{"compound": "TlCs4Cl5", "space_group": "I4, #79", "method": "DFT-PBEsol", "average volume per atom [A^3/atom]": 39}
{"compound": "Zn2Cd3STe4", "space_group": "Cm, #8", "system": "-2.4% isotropic strain within the (010) plane", "method": "DFT (r2SCAN)", "strain energy per atom [meV/atom]": 9.043, "average of the two in-plane principal stresses (tension taken as positive) [GPa]": -2.000}
{"compound": "NiRh2MgC", "space_group": "P4/mmm, #123", "system": "-0.8% isotropic strain within the (110) plane", "method": "MACE-MPA-0 (machine-learned potential)", "strain energy per atom [meV/atom]": 1.370, "average of the two in-plane principal stresses (tension taken as positive) [GPa]": -2.217}
{"compound": "Al2PAs", "space_group": "R3m", "system": "on the lattice of Ga2PAs", "method": "hybrid DFT (HSE06)", "calculated band gap [eV]": 2.0}
{"compound": "ZnBeTe2", "space_group": "Pmn2_1, #31", "system": "uniaxial strain ε = -2.4% along [001]", "method": "DFT (r2SCAN)", "remark": "without LO-TO splitting", "highest-frequency Γ mode without LO–TO splitting [cm⁻¹]": 481}
{"compound": "NiRh3Mo2", "space_group": "P-6m2, #187", "method": "DFT (r2SCAN)", "magnetization M [Bohr magnetons per atom]": 0.2}
{"compound": "Al3Ga2P3Sb2", "space_group": "Imm2, #44", "method": "DFT (r2SCAN)", "ΔE_f [eV per atom]": -0.4}
{"compound": "MgTe (magnesium telluride)", "space_group": "F-43m, #216", "system": "+2% uniaxial deformation along [001], cell otherwise fixed", "method": "DFT (r2SCAN)", "avg. NN distance r_NN [Å]": 2.818, "smallest first-neighbour distance of magnesium [Å]": 2.818, "distance from Mg to its farthest first-shell neighbor [Å]": 2.818}
{"compound": "Zr2Hf4Mg3", "space_group": "P-1, #2", "method": "DFT-PBEsol", "polycrystalline longitudinal elastic wave velocity v_l [km/s]": 4.225, "polycrystalline shear wave velocity [km/s]": 2.471, "Debye temperature from elastic constants [K]": 290.1}
{"compound": "Cu3Ba2S5", "space_group": "Cmmm, #65", "system": "+1% isotropic strain within the (001) plane", "method": "DFT-PBEsol", "remark": "without LO-TO splitting", "highest-frequency Γ mode without LO–TO splitting [cm⁻¹]": 348}
{"compound": "AgBaGe3", "space_group": "I4mm, #107", "method": "DFT (LDA)", "average volume per atom [A^3/atom]": 22}
{"compound": "SnLi2RbCsSe4", "space_group": "P2, #3", "method": "DFT-PBEsol", "remark": "without LO-TO splitting", "highest-frequency Γ mode without LO–TO splitting [cm⁻¹]": 363}